DFT results

crystal  symmetry  system  functional  remark  largest shift of a host atom [Å]
AgCuAl6  Fm-3m  neutral O interstitial, 32-atom cell  r2SCAN  -  0.377
rhombohedral ordered Sc$_{0.4}$Ga$_{0.4}$Al$_{0.2}$N  R3m  neutral F in an interstitial position, supercell of 40 atoms  r2SCAN  -  1.978
monoclinic PbCd$_2$Se$_3$  C2/c  neutral F in an interstitial position, supercell of 36 atoms  r2SCAN  -  0.587
tetragonal CdIn$_2$GeN$_4$  I-42m  neutral vacant N site, supercell of 32 atoms  r2SCAN  -  0.153
tetragonal CaRuB  P4/nmm  neutral Ru self-interstitial, supercell of 24 atoms  r2SCAN  -  0.135
monoclinic InB$_5$N$_4$As$_2$  Cm  neutral vacant B site (site 1 of 5), supercell of 36 atoms  r2SCAN  -  0.511
SnGe11  Pm  neutral O interstitial, 24-atom cell  r2SCAN  -  0.421
monoclinic CoPt$_4$Ni$_3$Si$_4$  Pm  neutral H in an interstitial position, supercell of 24 atoms  r2SCAN  -  0.143
orthorhombic Sc$_5$Sb$_4$Se  Immm  neutral Sb self-interstitial, supercell of 30 atoms  r2SCAN  doubtful: the result may have an error that comes from the set-up or the analysis  2.648
Sc3Pd2In4  P-6  neutral Pd-on-Sc antisite, 27-atom cell  r2SCAN  -  0.209
triclinic Sr$_3$PdGa$_3$  P-1  neutral vacant Ga site (next to 2 Ga), supercell of 28 atoms  r2SCAN  -  0.266
orthorhombic Zr$_3$IrN  Cmcm  neutral B in an interstitial position, supercell of 30 atoms  r2SCAN  -  0.281
triclinic Ge$_3$Sb$_2$Se$_3$Te$_3$  P1  neutral O in an interstitial position, supercell of 33 atoms  rVV10  -  1.014
Sc2Pt3CuSi4  P-4m2  neutral Si interstitial, 40-atom cell  r2SCAN  -  1.818
tetragonal TiNbZn$_2$  P4/mmm  neutral N in an interstitial position, supercell of 32 atoms  r2SCAN  -  0.113
monoclinic Zn$_7$S$_5$Te$_2$  Cm  neutral S self-interstitial, supercell of 28 atoms  r2SCAN  -  1.042